Calculated properties

r²SCAN predicts that Rb2HgZn2GeTe6 [C2/c] has a net magnetic moment μ of 0.00 Bohr magnetons per atom.
HSE06 predicts that Mg₂O₈W₃ [P6₃mc, hexagonal] (temperature: 300) has a maximum directional lattice thermal conductivity κ_lat at room temperature (BTE with HSE06 force constants) of 23.91 W/(m·K), an orientation-averaged phonon thermal conductivity at room temperature excluding phonon-isotope scattering (BTE with the HSE06 hybrid functional) of 19.84 W/(m·K), a fractional four-phonon scattering rate Γ_4/Γ_tot of heat-carrying phonons at room temperature from the HSE06 Boltzmann transport equation (BTE) of 2.0 %, a MFP below which phonons contribute 50% of κ_lat at room temperature (HSE06, BTE) of 96.1 nm, a phonon thermal conductivity along a at room temperature from the BTE with HSE06 force constants of 23.91 W/(m·K) and a lattice contribution to the thermal conductivity along b at room temperature (Boltzmann transport, HSE06 hybrid functional) of 23.91 W/(m·K).
r²SCAN gives the (100) surface of Th3As4 [I-43d] (remark: may be polar) a surface formation energy of 1.14 J/m^2.
r²SCAN predicts that La2InO [P4/nmm] has a density ρ of 6.26 g/cm^3, a signed distance to the hull of all other phases (positive above) of 103 meV per atom, an atomization energy per atom of 5.07 eV atom⁻¹ and a DOS at the Fermi level of 1.02 per eV per atom.
r2SCAN+U predicts that titanium(III) oxide [Pbcn, orthorhombic] has a B_0 of 209 GPa. Experiment gives Ti2O3 (α-Al2O3 type, R-3c) a bulk modulus of 207.29 GPa (300 K, adiabatic, Hill average of single-crystal constants, ultrasonic pulse).
r²SCAN predicts that Gd₃P₃Pt [P6₃/mmc, hexagonal] has a modulus of rigidity of 54 GPa and a Young's modulus of 139 GPa.
r²SCAN gives C₆Nb [R-3m, rhombohedral] an average volume per atom of 8.0 Å3/atom.
r²SCAN gives Sr2Ga [Pnma] a net magnetic moment μ of 0.00 Bohr magnetons per atom.
r²SCAN predicts that a (01-12) slab of Be₁₅LiPd₂ [P3m1, trigonal] has a surface formation energy of 2.25 J/m^2.
r²SCAN gives Nb₃Si₈Tc [P4/mmm, tetragonal] (spin-orbit: if heavy) an intrinsic (phonon-limited) resistivity along the easy transport direction at room temperature of 13.09 micro-ohm cm, a maximum-to-minimum directional resistivity ratio of 5.52, a r2SCAN Ziman electron-phonon resistivity at 77 K, SOC-corrected where applicable of 1.40 micro-ohm cm, a temperature coefficient of the phonon-limited resistivity at room temperature (r2SCAN, with any spin-orbit correction) of 0.415 % per K, a Drude relaxation time at room temperature (r2SCAN, with any spin-orbit correction) of 18.8 fs and a bare plasma frequency from the r2SCAN functional, after any correction for spin-orbit effects of 3.80 eV.
r2SCAN+U predicts that cubic magnesium peroxide has a net magnetic moment μ of 0.00 Bohr magnetons per atom.
r²SCAN predicts that a (211) slab of La₆Ni₃P₁₆Pd₃S [P-43n, cubic] (nonmagnetic calculation) has a surface formation energy of 1.13 J/m^2.
r2SCAN+U gives barium nickelate [Pnma, orthorhombic] a net magnetic moment μ of 0.00 Bohr magnetons per atom.
PBEsol+U predicts that Ba₃BiFeO₁₂Ti₃ [R3m, rhombohedral] has a highest longitudinal piezoelectric stress constant of 4.00 C/m2, a maximum longitudinal piezoelectric coefficient d_33 of 39.9 pC/N, a maximum piezoelectric voltage constant g_33 of 76.3 mV m/N, a highest piezoelectric charge constant in shear of 79.4 pC/N, a piezoelectric d coefficient for hydrostatic loading of 19.8 pC/N and a maximum thickness-mode coupling k_t² for longitudinal bulk acoustic waves of 21.6 %.
r2SCAN with the coupling to phonons predicts that CP₃V₄ [P6₃/mmc, hexagonal] (spin-orbit: if heavy) has a γ (r2SCAN, with SOC correction if any) of 9.62 mJ/(mol K²).
r²SCAN predicts that MgS₂Zn [P-4m2, tetragonal] has a formation energy of -1.30 eV atom⁻¹.